tetragonal NbTe4(111) on hexagonal MoS2(0001) by r2SCAN+rVV10 with HSE06 band edges (remark: this method failed a lab check: a barrier's change between two metals on one substrate) -> n-type Schottky barrier 0.484 eV, p-type Schottky barrier 0.963 eV
delafossite PtCoO2(0001) on cubic SiGe(110), lattice match 2 by r2SCAN+rVV10 with HSE06 band edges (remark: this method failed a lab check: a barrier's change between two metals on one substrate) -> n-type Schottky barrier 0.489 eV, p-type Schottky barrier 0.519 eV
Fm-3m Co2MnGe(100) on P63/mmc Al5C3N(0001) by r2SCAN+rVV10 with HSE06 band edges (remark: this method failed a lab check: a barrier's change between two metals on one substrate) -> n-type Schottky barrier 0.781 eV, p-type Schottky barrier 1.52 eV
Yb on InAlAs2(110) by r2SCAN with HSE06 band edges (remark: this method failed a lab check: a barrier's change between two contacts on one III–V crystal; this method failed a lab check: a barrier's change between two nitrides or other such compounds on Si or Ge) -> n-type Schottky barrier 0.156 eV, p-type Schottky barrier 1.20 eV
Fm-3m Cu(100) on Cmc21 Ca3Ti2O7(100) by r2SCAN+rVV10 with HSE06 band edges (remark: this method failed a lab check: a barrier's change between two metals on one substrate) -> n-type Schottky barrier 0.690 eV, p-type Schottky barrier 3.34 eV
Pbcn FeAl3Si2(001) on I4/mmm SnF4(001) by r2SCAN+rVV10 with HSE06 band edges (remark: this method failed a lab check: a barrier's change between two metals on one substrate) -> n-type Schottky barrier 0.256 eV, p-type Schottky barrier 5.29 eV
fcc Au(110) on tetragonal AlInP2(100) [zincblende (110)] by r2SCAN+rVV10 with HSE06 band edges (remark: this method failed a lab check: a barrier's change between two metals on one substrate) -> n-type Schottky barrier 1.08 eV, p-type Schottky barrier 1.11 eV
monolayer ZrSe3/As(0001) interface by r2SCAN+rVV10 with HSE06 band edges (remark: this method failed a lab check: a barrier's change between two contacts, against spectra) -> n-type Schottky barrier 0.414 eV, p-type Schottky barrier 0.810 eV
orthorhombic Pd2B(010) on orthorhombic BaSi2O5(100) by r2SCAN+rVV10 with HSE06 band edges (remark: this method failed a lab check: a barrier's change between two metals on one substrate) -> n-type Schottky barrier 2.57 eV, p-type Schottky barrier 4.11 eV
PdGe/AlGaAs2(001) Schottky contact by r2SCAN with HSE06 band edges (remark: this method failed a lab check: a barrier's change between two contacts on one III–V crystal; this method failed a lab check: a barrier's change between two nitrides or other such compounds on Si or Ge) -> n-type Schottky barrier 0.946 eV, p-type Schottky barrier 0.793 eV
cubic HfRu(110) on cubic Ge(110) by r2SCAN+rVV10 with HSE06 band edges (remark: this method failed a lab check: a barrier's change between two metals on one substrate) -> n-type Schottky barrier 0.525 eV, p-type Schottky barrier 0.146 eV
P6/mmm VB2(10-11) on Pmn21 Cu2HgSiS4(010), fit 2 by r2SCAN+rVV10 with HSE06 band edges (remark: this method failed a lab check: a barrier's change between two metals on one substrate) -> n-type Schottky barrier 0.722 eV, p-type Schottky barrier 0.918 eV
I4/mcm W5Si3(101) on P-3m1 CaMg2Sb2(0001) by r2SCAN+rVV10 with HSE06 band edges (remark: this method failed a lab check: a barrier's change between two metals on one substrate) -> n-type Schottky barrier 0.460 eV, p-type Schottky barrier 0.714 eV
Sn(100) bonded to CaF2(110) by r2SCAN+rVV10 with HSE06 band edges -> n-type Schottky barrier 4.48 eV
I41/amd Sn(100) on P-4m2 InGaAs2(100) [zincblende (110)] by r2SCAN+rVV10 with HSE06 band edges (remark: this method failed a lab check: a barrier's change between two metals on one substrate) -> n-type Schottky barrier 0.111 eV, p-type Schottky barrier 0.448 eV
bcc Na(110) on chalcopyrite CuInTe2(110) by r2SCAN+rVV10 with HSE06 band edges (remark: this method failed a lab check: a barrier's change between two metals on one substrate) -> n-type Schottky barrier -0.0637 eV, p-type Schottky barrier 0.895 eV